r²SCAN+rVV10 run on a-SiO2 (4.1 OH/nm²), C atom (in C5H9N2, which has no bond to the surface; bonded to H and 2 N) of reacted 1,3-dimethylimidazol-2-ylidene (turned into C5H9N2 (with H from the slab, with no bond to the surface)), at a coverage of 0.69/nm² (remark: one small patch, and a learned potential made the glass; the surface is metastable, as it has a lower form; other products may be lower) finished: internuclear distance of the carbon-hydrogen bond = 1.08 angstrom, internuclear distance of the carbon-nitrogen bond = 1.33 angstrom, Δz above the uppermost heavy atom of the adsorbate-free surface = -0.4 angstrom